{"formula": "CdFe2F6", "sg": "P42/mnm", "case": "temperature: 300, grain: 50", "xc": "Boltzmann equation in r2SCAN+U", "mean fractional linewidth ⟨Γ/ω⟩ at T = 300 K from the r2SCAN+U phonon Boltzmann equation [%]": 4.40, "off-diagonal share of the phonon thermal conductivity at 300 K in an r2SCAN+U BTE calculation [%]": 15.02}
{"formula": "trigonal Hf1 O50 W24", "sg": "P3, trigonal", "case": "temperature: 300, grain: 50", "xc": "Boltzmann equation in r2SCAN+U", "mean fractional linewidth ⟨Γ/ω⟩ at T = 300 K from the r2SCAN+U phonon Boltzmann equation [%]": 0.58, "off-diagonal share of the phonon thermal conductivity at 300 K in an r2SCAN+U BTE calculation [%]": 3.57}
{"formula": "Ca5MnCl12", "sg": "C2/m", "xc": "Boltzmann equation in r2SCAN+U+rVV10", "mean fractional linewidth ⟨Γ/ω⟩ at T = 300 K from the r2SCAN+U phonon Boltzmann equation [%]": 3.10}
{"formula": "orthorhombic KFeO₂ (potassium ferrite)", "sg": "Pbca, orthorhombic", "case": "temperature: 300", "xc": "Boltzmann equation in r2SCAN+U", "mean fractional linewidth ⟨Γ/ω⟩ at T = 300 K from the r2SCAN+U phonon Boltzmann equation [%]": 9.00}
{"formula": "monoclinic Al1 Mo1 O6 Y2", "sg": "P2₁/c, monoclinic", "case": "temperature: 300", "xc": "Boltzmann equation in r2SCAN+U", "mean fractional linewidth ⟨Γ/ω⟩ at T = 300 K from the r2SCAN+U phonon Boltzmann equation [%]": 1.79, "off-diagonal share of the phonon thermal conductivity at 300 K in an r2SCAN+U BTE calculation [%]": 7.15}
{"formula": "CsNiO2", "sg": "C2/m", "case": "temperature: 300", "xc": "Boltzmann equation in r2SCAN+U", "mean fractional linewidth ⟨Γ/ω⟩ at T = 300 K from the r2SCAN+U phonon Boltzmann equation [%]": 4.89, "off-diagonal share of the phonon thermal conductivity at 300 K in an r2SCAN+U BTE calculation [%]": 3.98}
{"formula": "orthorhombic Cu1 O4 Pd3", "sg": "Pmna, orthorhombic", "case": "temperature: 300", "xc": "Boltzmann equation in r2SCAN+U", "mean fractional linewidth ⟨Γ/ω⟩ at T = 300 K from the r2SCAN+U phonon Boltzmann equation [%]": 0.43, "off-diagonal share of the phonon thermal conductivity at 300 K in an r2SCAN+U BTE calculation [%]": 0.59}
{"formula": "monoclinic Bi1 Mn1 O4 Pb1", "sg": "P2₁, monoclinic", "xc": "Boltzmann equation in r2SCAN+U", "mean fractional linewidth ⟨Γ/ω⟩ at T = 300 K from the r2SCAN+U phonon Boltzmann equation [%]": 10.68}
{"formula": "MgMnO3", "sg": "R-3", "case": "temperature: 300", "xc": "Boltzmann equation in r2SCAN+U", "mean fractional linewidth ⟨Γ/ω⟩ at T = 300 K from the r2SCAN+U phonon Boltzmann equation [%]": 0.80, "off-diagonal share of the phonon thermal conductivity at 300 K in an r2SCAN+U BTE calculation [%]": 1.00}
{"formula": "orthorhombic K3 Mo1 O4", "sg": "Pnma, orthorhombic", "xc": "Boltzmann equation in r2SCAN+U", "mean fractional linewidth ⟨Γ/ω⟩ at T = 300 K from the r2SCAN+U phonon Boltzmann equation [%]": 9.34}
{"formula": "cubic Mg3 O4 V1", "sg": "Pm3̄m, cubic", "case": "temperature: 300, grain: 20", "xc": "Boltzmann equation in r2SCAN+U", "mean fractional linewidth ⟨Γ/ω⟩ at T = 300 K from the r2SCAN+U phonon Boltzmann equation [%]": 0.68, "off-diagonal share of the phonon thermal conductivity at 300 K in an r2SCAN+U BTE calculation [%]": 1.32}
{"formula": "monoclinic B2 La1 O6 Ti1", "sg": "P2₁/m, monoclinic", "case": "temperature: 300", "xc": "Boltzmann equation in r2SCAN+U", "mean fractional linewidth ⟨Γ/ω⟩ at T = 300 K from the r2SCAN+U phonon Boltzmann equation [%]": 2.65, "off-diagonal share of the phonon thermal conductivity at 300 K in an r2SCAN+U BTE calculation [%]": 13.60}